Relaxed structures from a DFT study of interstitial H near the interface of Al2O3 on 4H-SiC(0001)

They can include metastable forms and reference structures, such as a clean host or a free molecule. Learned potentials proposed many of the starting structures, and made any amorphous part.

A periodic cell (Al100C150H9O162Si150, charge -1), relaxed in HSE06:
571
Lattice="10.6706 11.0892 0 -11.5242 11.0892 0 0.2194 0.2714 24.2736" pbc="T T T"
C 5.557 9.623 0.143
C 7.736 11.878 0.113
C -0.777 3.084 0.211
C -3.787 3.752 0.216
C -4.617 6.665 0.238
C 0.427 8.18 0.233
C -5.518 9.631 0.192
C 2.6 10.512 0.209
C -3.356 11.884 0.163
C -4.219 14.819 0.247
C -7.251 15.521 0.18
C 3.858 15.553 0.208
C -5.078 17.737 0.199
C -0.014 19.301 0.205
C -2.882 19.987 0.25
C 0.038 0.078 0.281
C 2.212 2.334 0.35
C 3.42 7.449 0.292
C -7.679 7.523 0.286
C -2.414 8.926 0.261
C -8.522 10.479 0.27
C -0.427 11.238 0.273
C -6.358 12.603 0.327
C 4.744 12.624 0.323
C -1.21 14.187 0.262
C 1.283 5.234 0.382
C -1.647 5.979 0.437
C 1.789 13.455 0.379
C 0.846 16.338 0.375
C -2.083 17.071 0.437
Si -2.497 2.518 0.782
Si -6.361 6.208 0.788
Si 4.724 6.172 0.793
Si -4.203 8.412 0.797
Si 6.861 8.389 0.769
Si 3.888 9.188 0.826
Si 0.853 9.924 0.771
Si 8.981 10.67 0.848
Si 6.04 11.35 0.789
Si -5.044 11.358 0.815
Si -2.924 13.605 0.823
Si 0.453 1.836 0.859
Si -3.373 5.452 0.911
Si 1.697 7.004 0.876
Si -7.185 9.215 0.907
Si -10.236 9.896 0.884
Si -2.11 10.692 0.901
Si 0.026 12.951 0.902
Si -5.927 14.353 0.856
Si 5.179 14.37 0.854
Si -3.816 16.538 0.889
Si 1.259 18.115 0.869
Si 2.629 4.047 0.992
Si -1.191 7.698 0.999
Si -8.043 12.161 0.98
Si 3.057 12.173 0.977
Si 2.202 15.165 1.014
Si -1.632 18.789 0.989
Si -0.399 4.738 1.055
Si -0.835 15.841 1.071
C -2.507 2.518 2.718
C -6.368 6.235 2.721
C 4.731 6.211 2.722
C -4.197 8.443 2.721
C 6.885 8.436 2.698
C 3.869 9.196 2.726
C 0.899 9.948 2.712
C 9.008 10.663 2.749
C -5.066 11.386 2.739
C 6.029 11.381 2.712
C -2.931 13.612 2.749
C 0.482 1.798 2.763
C 2.607 4.021 2.844
C -3.373 5.473 2.796
C 1.739 6.966 2.779
C -7.216 9.209 2.783
C -10.193 9.924 2.777
C -2.091 10.669 2.787
C -8.063 12.147 2.827
C 3.037 12.155 2.821
C 0.06 12.908 2.793
C -5.932 14.355 2.762
C 5.17 14.364 2.757
C -3.806 16.563 2.785
C 1.313 18.063 2.779
C -1.657 18.798 2.846
C -0.39 4.738 2.886
C -1.226 7.707 2.852
C 2.183 15.127 2.859
C -0.815 15.84 2.901
Si 5.166 7.945 3.34
Si -1.238 1.299 3.382
Si -2.111 4.231 3.43
Si -5.087 5.001 3.394
Si 3.037 5.756 3.414
Si -2.945 7.207 3.412
Si -5.917 7.955 3.364
Si -8.919 8.695 3.413
Si 2.167 8.702 3.374
Si -0.799 9.447 3.404
Si -3.793 10.164 3.391
Si 7.301 10.156 3.364
Si -6.762 10.914 3.416
Si 4.328 10.902 3.385
Si -9.778 11.646 3.412
Si 1.32 11.651 3.403
Si -1.659 12.396 3.406
Si -4.64 13.116 3.374
Si 6.456 13.113 3.357
Si -7.621 13.877 3.434
Si 3.478 13.883 3.434
Si -2.539 15.329 3.436
Si -5.513 16.081 3.394
Si 2.612 16.858 3.423
Si -3.381 18.294 3.399
Si -1.236 20.53 3.415
Si 0.902 3.506 3.452
Si 0.052 6.478 3.458
Si 0.476 14.611 3.471
Si -0.377 17.575 3.466
C -1.235 1.3 5.286
C 0.905 3.506 5.329
C -2.099 4.243 5.316
C -5.084 4.999 5.292
C 3.036 5.741 5.306
C 0.051 6.47 5.333
C -2.946 7.212 5.303
C -5.925 7.953 5.274
C 5.165 7.951 5.257
C -8.914 8.69 5.308
C 2.178 8.694 5.28
C -0.797 9.441 5.298
C -3.794 10.163 5.289
C 7.301 10.161 5.268
C -6.777 10.909 5.303
C 4.318 10.903 5.28
C -9.772 11.645 5.303
C 1.327 11.645 5.297
C -1.657 12.394 5.303
C -4.647 13.119 5.282
C 6.448 13.117 5.268
C -7.628 13.867 5.317
C 3.469 13.87 5.318
C 0.481 14.605 5.345
C -2.524 15.339 5.323
C -5.508 16.085 5.292
C 2.612 16.838 5.316
C -0.375 17.567 5.342
C -3.376 18.302 5.295
C -1.233 20.53 5.303
Si 0.472 1.782 5.931
Si 2.614 4.012 5.933
Si -0.384 4.741 5.938
Si -3.374 5.488 5.923
Si -6.351 6.235 5.927
Si 4.744 6.232 5.915
Si 1.758 6.969 5.931
Si -1.234 7.713 5.921
Si -4.224 8.444 5.921
Si 6.867 8.443 5.907
Si -7.203 9.182 5.923
Si 3.888 9.181 5.906
Si 0.907 9.922 5.922
Si -2.086 10.666 5.916
Si 9.003 10.665 5.912
Si -5.07 11.396 5.916
Si 6.024 11.392 5.901
Si -8.062 12.139 5.923
Si 3.038 12.136 5.915
Si 0.052 12.875 5.936
Si -2.949 13.614 5.929
Si 8.146 13.609 5.92
Si -5.916 14.36 5.919
Si 5.181 14.36 5.917
Si 2.19 15.106 5.941
Si -0.811 15.837 5.948
Si -3.802 16.578 5.924
Si -1.668 18.803 5.926
Si 0.475 21.009 5.929
Si 1.331 18.059 5.95
C 0.477 1.779 7.815
C 2.615 4.007 7.817
C -0.381 4.739 7.819
C -3.363 5.493 7.804
C 4.745 6.231 7.805
C 1.758 6.958 7.817
C -1.233 7.714 7.798
C -4.226 8.443 7.808
C 6.865 8.443 7.797
C -7.208 9.181 7.818
C 3.885 9.182 7.805
C 0.911 9.911 7.808
C -2.088 10.664 7.802
C 9.001 10.665 7.799
C -5.077 11.391 7.8
C 6.014 11.389 7.791
C -8.062 12.138 7.805
C 3.038 12.139 7.803
C 0.057 12.871 7.82
C -2.951 13.613 7.817
C 8.142 13.611 7.81
C -5.912 14.363 7.806
C 5.185 14.364 7.806
C 2.19 15.1 7.827
C -0.808 15.833 7.83
C -3.79 16.583 7.806
C 4.321 17.321 7.816
C 1.33 18.046 7.834
C -1.664 18.803 7.805
C 0.479 20.999 7.813
Si -0.817 3.006 8.429
Si 1.329 5.23 8.45
Si -1.657 5.993 8.436
Si 3.463 7.458 8.444
Si 0.474 8.185 8.441
Si -2.519 8.938 8.435
Si 8.57 8.938 8.434
Si -8.489 10.419 8.448
Si 2.61 10.42 8.448
Si -0.371 11.137 8.431
Si -3.381 11.883 8.437
Si 7.707 11.883 8.435
Si -6.348 12.634 8.419
Si 4.749 12.634 8.421
Si -9.334 13.37 8.44
Si 1.769 13.371 8.446
Si -1.239 14.097 8.435
Si -7.197 15.591 8.432
Si 3.902 15.593 8.44
Si -2.088 17.083 8.447
Si -5.069 17.806 8.446
Si -0.806 22.225 8.432
Si -4.638 6.717 8.454
Si -5.5 9.67 8.458
Si 5.59 9.667 8.45
Si -4.211 14.873 8.455
Si 6.886 14.873 8.451
Si 0.9 16.32 8.465
Si 3.037 18.547 8.457
Si 0.042 19.275 8.453
C -0.831 2.99 10.308
C -1.639 6.008 10.306
C -4.631 6.713 10.338
C 3.453 7.451 10.342
C 0.485 8.171 10.333
C -2.521 8.943 10.312
C 8.564 8.943 10.311
C -0.364 11.121 10.313
C -3.401 11.874 10.333
C 7.683 11.876 10.333
C -6.348 12.645 10.289
C 4.749 12.648 10.297
C -9.328 13.373 10.349
C -1.25 14.08 10.312
C -7.194 15.582 10.325
C 3.903 15.585 10.335
C -2.072 17.098 10.319
C -5.065 17.8 10.326
C 0.049 19.261 10.347
C -0.802 22.209 10.316
C 1.328 5.209 10.354
C -5.507 9.663 10.363
C 5.577 9.657 10.357
C -8.49 10.43 10.35
C 2.61 10.433 10.358
C 1.775 13.377 10.357
C -4.198 14.891 10.37
C 6.897 14.896 10.366
C 0.896 16.3 10.373
C 3.027 18.542 10.353
Si 0.471 1.766 10.893
Si 2.628 4.007 10.935
Si -0.41 4.729 10.929
Si 4.761 6.226 10.932
Si -1.235 7.728 10.95
Si -2.091 10.659 10.903
Si 8.99 10.66 10.902
Si -8.036 12.158 10.947
Si 0.051 12.856 10.896
Si -2.963 13.595 10.895
Si 8.124 13.598 10.896
Si -5.898 14.359 10.912
Si 5.2 14.363 10.915
Si 2.201 15.1 10.948
Si -0.846 15.818 10.948
Si 4.337 17.318 10.942
Si -3.309 5.553 11.028
Si 1.751 6.926 10.954
Si -4.218 8.43 10.994
Si 6.866 8.425 10.992
Si -7.217 9.177 10.953
Si 3.872 9.17 10.956
Si 0.909 9.884 10.951
Si -5.117 11.393 10.972
Si 5.968 11.381 10.98
Si 3.064 12.165 10.964
Si -3.747 16.642 11.03
Si 1.321 18.019 10.966
Si -1.677 18.821 10.963
Si 0.48 20.977 10.956
H 0.495 1.721 12.368
H 4.731 6.199 12.422
H 0.08 12.806 12.37
H 4.311 17.291 12.432
O -0.52 4.659 12.51
O -1.992 10.728 12.537
O 9.052 10.735 12.536
O -0.981 15.736 12.529
O 2.795 4.01 12.612
O 1.833 6.88 12.609
O -1.332 7.897 12.603
O -4.167 8.301 12.592
O 6.89 8.293 12.589
O -7.318 9.277 12.599
O 3.734 9.261 12.615
O 0.893 9.676 12.597
O 5.726 11.406 12.608
O -5.333 11.465 12.607
O -7.888 12.248 12.623
O 3.21 12.261 12.646
O -3.07 13.515 12.555
O 8.007 13.54 12.557
O -5.901 14.269 12.582
O 5.199 14.293 12.589
O 2.362 15.112 12.629
O 1.396 17.972 12.627
O -1.797 18.996 12.614
O 0.475 20.785 12.598
O -3.094 5.725 12.653
O -3.567 16.825 12.651
Al -2.967 7.433 13.547
Al -6.845 10.84 13.476
Al 4.223 10.841 13.483
Al -7.48 13.976 13.532
Al 3.625 14.021 13.56
Al -3.454 18.495 13.562
Al -1.716 4.097 13.661
Al 2.044 8.462 13.664
Al -0.9 9.422 13.682
Al 9.124 12.135 13.741
Al -4.609 13.399 13.722
Al -2.15 15.123 13.686
Al 1.563 19.57 13.675
Al -1.425 20.509 13.708
Al -1.941 12.093 13.767
Al 6.481 13.488 13.774
Al 2.571 5.38 13.932
Al 2.113 16.496 13.943
O -0.768 2.607 14.131
O -1.171 13.658 14.144
O -0.613 11.084 14.444
O 10.428 11.095 14.422
O -3.335 3.794 14.586
O -2.357 8.889 14.614
O -8.386 10.101 14.594
O 2.752 10.127 14.645
O -3.555 12.078 14.592
O 7.523 12.141 14.595
O -6.39 12.989 14.615
O -3.781 14.818 14.563
O -2.876 19.957 14.628
O 3.953 4.344 14.71
O 2.871 7.039 14.704
O 4.734 13.105 14.665
O 3.497 15.49 14.732
O 2.426 18.157 14.724
O 0.529 8.794 14.788
O 0.026 19.873 14.768
O 1.281 4.504 14.934
Al -10.046 10.977 14.858
Al 1.091 10.978 14.925
O -9.535 12.69 14.88
O 1.602 12.693 14.935
O -1.301 5.227 15.042
O 0.837 15.601 14.965
Al 0.704 2.756 15.064
O -5.952 10.443 15.13
Al 0.297 13.84 15.083
O -1.762 16.237 15.082
O -3.443 6.823 15.227
O 5.099 10.622 15.211
O -3.901 17.856 15.243
Al -3.104 5.154 15.716
Al -3.59 16.171 15.73
Al -4.408 11.147 15.769
Al 6.713 11.224 15.805
Al 0.182 5.474 15.952
Al -0.296 16.536 15.991
Al -7.286 9.578 16.053
Al 3.848 9.607 16.114
Al -2.906 8.372 16.225
Al -6.775 12.417 16.234
Al 4.336 12.391 16.25
Al -3.429 19.429 16.251
Al -7.054 15.411 16.395
Al 3.997 15.439 16.421
Al 2.927 7.141 16.47
Al 2.392 18.222 16.484
O -0.149 2.354 16.639
O 1.023 6.873 16.598
O 4.61 8.014 16.615
Al 0.409 8.59 16.615
O -10.538 10.622 16.618
O 0.522 17.959 16.599
Al -0.082 19.685 16.602
O 0.622 10.624 16.681
O -0.538 13.454 16.657
O -5.277 15.378 16.73
O -6.581 7.971 16.809
O -8.803 8.85 16.849
O 5.777 15.457 16.759
O 2.36 8.855 16.93
O -3.725 9.977 16.878
O 7.407 10.04 16.873
O -5.118 12.422 16.882
O 5.987 12.488 16.921
O -7.629 11.08 17.015
O -7.477 13.804 17.123
O 3.595 13.808 17.117
O -1.843 19.538 17.145
O 3.29 5.47 17.208
O -1.35 8.442 17.163
O 3.531 11.05 17.222
O -2.203 5.057 17.313
O -2.695 16.109 17.341
O 2.796 16.592 17.27
Al 0.228 0.903 17.55
O 0.375 4.657 17.569
Al -0.174 12.008 17.589
Al -1.044 3.556 17.748
O -3.802 7.417 17.694
Al -4.646 13.975 17.702
Al 6.432 14.059 17.698
O -0.105 15.783 17.651
O -4.325 18.535 17.735
Al -9.184 10.41 17.838
Al -1.493 14.626 17.775
Al 1.901 10.377 17.994
O -2.965 13.633 18.08
O 8.109 13.727 18.086
Al -5.466 7.757 18.181
Al 5.42 7.756 18.247
Al 1.922 5.046 18.344
Al -2.459 6.457 18.366
O -9.685 12.134 18.358
O 1.428 12.129 18.441
Al 1.427 16.24 18.434
Al -3.024 17.499 18.402
O -1.416 11.154 18.515
O 9.633 11.265 18.541
Al -8.24 13.129 18.574
Al 2.827 13.204 18.582
O 0.125 20.103 18.636
O 0.676 8.967 18.656
Al -3.978 10.27 18.666
Al 7.159 10.334 18.654
O 5.568 9.565 18.791
O -5.568 9.454 18.862
Al -1.16 9.03 19.029
Al -1.656 20.061 18.961
O 3.746 7.722 19.098
O 2.385 3.482 19.183
O -0.868 13.66 19.233
O 1.919 14.63 19.212
O -0.474 2.669 19.274
O -8.422 9.976 19.339
O -1.254 7.192 19.401
Al -2.329 12.463 19.41
Al 8.727 12.576 19.407
O -5.322 14.457 19.362
O 5.75 14.577 19.357
O -1.812 18.288 19.426
O -5.74 6.465 19.519
Al 2.043 8.048 19.482
Al 4.337 10.546 19.532
O -4.147 11.849 19.541
O -6.916 12.226 19.489
O 4.159 12.339 19.523
O 1.656 6.259 19.602
O 5.546 6.344 19.591
O -2.937 9.238 19.581
O 8.199 9.328 19.611
O 6.94 11.929 19.558
O 2.647 10.012 19.658
Al -6.802 10.419 19.674
O 1.251 17.519 19.698
O -2.966 5.514 19.78
O -3.356 16.464 19.818
Al 1.347 19.501 19.845
Al -4.622 5.135 19.96
Al -5.016 16.078 20.033
Al 1.009 2.871 20.156
Al 0.569 13.906 20.169
Al -5.535 13.049 20.458
Al 5.524 13.181 20.455
O -7.71 8.145 20.605
Al 4.209 6.978 20.715
Al -1.636 6.306 20.929
O -0.925 9.568 20.872
Al -2.176 17.362 20.962
O -1.329 20.755 21.001
Al -6.666 6.913 21.065
O -1.824 12.106 21.133
O -10.01 12.466 21.064
O 1.171 12.5 21.112
O 0.721 4.226 21.217
O 9.184 12.228 21.204
O 0.234 15.273 21.215
O 2.609 7.936 21.302
O 4.461 10.233 21.308
Al 1.567 5.934 21.444
Al -2.593 9.17 21.379
Al 8.474 9.168 21.409
O -6.581 10.319 21.441
Al 1.032 16.916 21.442
O 3.444 5.478 21.533
Al 10.722 11.34 21.487
O 0.945 20.154 21.531
Al 2.703 9.744 21.582
Al -0.209 11.176 21.584
O -7.058 13.627 21.61
O 4.053 13.755 21.626
O 2.985 16.607 21.626
O -0.035 6.924 21.715
O -2.801 7.391 21.732
O -0.57 17.949 21.729
O -3.43 18.477 21.664
O -4.649 5.156 21.799
O -4.228 13.374 21.797
O 6.804 13.447 21.791
O 5.392 7.838 21.896
O -5.358 7.887 21.862
O 7.207 10.342 21.948
O -5.095 16.124 21.852
O -1.821 4.725 22.024
O 1.046 9.901 22.042
O -3.803 10.35 21.986
Al -8.071 9.333 22.054
Al -8.507 12.551 22.123
Al 2.636 12.688 22.14
O -2.282 15.78 22.076
Al 5.663 9.587 22.437
Al -3.103 11.994 22.406
Al 7.817 12.014 22.369
Al -3.412 3.976 22.523
Al -5.33 9.614 22.498
Al -4.853 17.848 22.513
Al -0.473 19.642 22.512
Al -4.206 6.795 22.583
Al -0.022 8.547 22.569
Al -3.848 14.997 22.566
Al -7.528 15.194 22.571
Al 3.554 15.242 22.646
Al -0.216 4.252 22.736
Al -0.691 15.295 22.768
O -8.342 10.972 23.043
O 2.952 11.145 23.012
O -7.557 8.067 23.148
O -1.721 9.173 23.134
O -11.175 11.346 23.144
O -2.226 20.173 23.125
O 2.635 2.835 23.174
O 1.237 5.318 23.238
O -0.501 11.776 23.186
O 2.199 14.012 23.207
O 0.766 16.391 23.238
H 3.589 7.683 23.473
H -6.153 12.874 23.507
H 4.94 12.903 23.505
H -1.382 6.3 23.622
H -1.8 17.385 23.624
